We ran PET-MAD-S 1.6 (machine-learned potential) on defect chalcopyrite mercury selenogallate (#82) (+2% biaxial strain in the (001) plane, other dimensions held) and found that its strain energy is 4.808 meV atom⁻¹ and its avg. in-plane stress (+ = tension) is 1.401 GPa.
When C1 Ge1 Pb1 S1 (#156) (-0.5% biaxial strain in the (0001) plane) is calculated with PBE+D3(BJ), the strain energy is 0.838 meV atom⁻¹ and the avg. in-plane stress (+ = tension) is -1.220 GPa.
When ordered W0.75Mo0.25 (#10) (+1.5% uniaxial strain along [100]) is calculated with LDA (remark: doubtful), the strain energy is 3.651 meV atom⁻¹.
We ran PBE+D4 on InTe (P-6m2) (+0.75% biaxial strain in the (0001) plane) and found that its strain energy is 0.765 meV atom⁻¹ and its avg. in-plane stress (+ = tension) is 0.433 GPa.
When LiAgP2S6 (C2) (-1% biaxial strain in the (010) plane) is calculated with GGA-PBEsol, the strain energy is 0.699 meV atom⁻¹ and the avg. in-plane stress (+ = tension) is -0.464 GPa.
We ran GGA-PBEsol on silver aluminum ditelluride (#6) (+3% uniaxial strain along [100], other dimensions held) and found that its strain energy is 4.701 meV atom⁻¹ and its longitudinal stress in uniaxial tension (+) or compression (−) is 1.734 GPa.
When ordered Hf0.5Ti0.5O2 (#113) (-0.8% biaxial strain in the (110) plane) is calculated with PET-OMat-S+D3(BJ) (machine-learned potential), the strain energy is 2.659 meV atom⁻¹ and the avg. in-plane stress (+ = tension) is -4.739 GPa.
When wurtzite indium monoantimonide (+2% biaxial strain in the (0001) plane, other dimensions held) is calculated with TPSS, the strain energy is 7.355 meV atom⁻¹ and the avg. in-plane stress (+ = tension) is 1.702 GPa.
We ran PBE+D3(BJ) on Bi1 Li6 P1 (#187) (+1.5% biaxial strain in the (0001) plane) and found that its strain energy is 2.453 meV atom⁻¹ and its avg. in-plane stress (+ = tension) is 1.529 GPa.
We ran PET-OMat-S (machine-learned potential) on TiNb2TaC4 (P2/m) (-1.2% biaxial strain in the (100) plane) and found that its strain energy is 5.285 meV atom⁻¹ and its avg. in-plane stress (+ = tension) is -6.382 GPa.
We ran MACE-MPA-0 (machine-learned potential) on MnCo3 (P4/mmm) (+2% biaxial strain in the (001) plane, other dimensions held) and found that its strain energy is 9.165 meV atom⁻¹ and its avg. in-plane stress (+ = tension) is 6.187 GPa.
We ran GGA-PBE on Ge3SSeTe (Cm) (+2.4% uniaxial strain along [001], other dimensions held) and found that its strain energy is 1.915 meV atom⁻¹ and its longitudinal stress in uniaxial tension (+) or compression (−) is 0.976 GPa.